Rb2NpPuO6 (Fm-3m, cubic) by HSE06 → theoretical Eg (direct) 2.98 eV
FeTiF6 (P-1, triclinic) by r²SCAN+U → conduction-band effective mass at 20° from [011] 19 m_e, conduction-band effective mass at 23° from [01−1] 38 m_e
ZrW2O8 (C2/m, monoclinic) by r²SCAN+rVV10 shifted to the HSE06 gap → static refractive index n(0) 2.04, clamped-ion dielectric permittivity ε(∞) 4.18, refractive index n (λ = 589 nm) 2.10, optical birefringence (λ → ∞) 0.091, 589 nm birefringence 0.098, V-number 28
NiSbTe3 (C2/m) by r²SCAN+rVV10 → L* value 80, color coordinate a* 0.00, b* 0.00, C* value in CIELAB color space 0.00
NaPbB5O9 (P21/c, monoclinic) by r²SCAN → compression modulus 36 GPa
Eu3BiO7 (P-1, triclinic) by r²SCAN → theoretical Eg (direct) 0.19 eV, theoretical SOC-corrected band gap 0.15 eV
CaZr4Rh5 (P4/mmm, tetragonal) by r²SCAN → unscreened Drude plasma energy 4.61 eV, lowest bare plasma energy over all polarisations 4.16 eV, lowest bulk plasmon energy 11.59 eV, Q_LSP (−ε′/ε″) at 633 nm 0.18, solar absorptivity of the opaque material 43 %, daylight transmittance of a 10 nm film 41 %
SrCr6S8 (R-3, rhombohedral) by r²SCAN → Cr 3d orbital occupancy per atom 4.8, centre of gravity of the occupied Cr 3d states with respect to the Fermi energy -2.72 eV, S 3p orbital occupancy per atom 4.8, centre of gravity of the occupied S 3p states with respect to the Fermi energy -4.04 eV
LaMo(PO4)2 (P-3m1, trigonal) by r²SCAN+U → average molybdenum spin moment with its induced spin polarisation included 3 Bohr magnetons
Hf6TiSb2 (P-62m, hexagonal) by r²SCAN → main component Vzz of the EFG tensor at Ti 1.82 ×10²¹ V/m², quadrupole asymmetry parameter for titanium 0.00, Ti quadrupolar coupling magnitude 10.8 MHz, maximum titanium nuclear quadrupole resonance (NQR) frequency 2.32 MHz, main component Vzz of the EFG tensor at Sb 1.47 ×10²¹ V/m², quadrupole asymmetry parameter for antimony 0.00
Sc2Pt2Ga (C2/c, monoclinic) by r²SCAN → heat of formation -1.14 eV atom⁻¹
Cu7Ag2Au2 (P-1, triclinic) by r²SCAN → volume 14.1 Å3/atom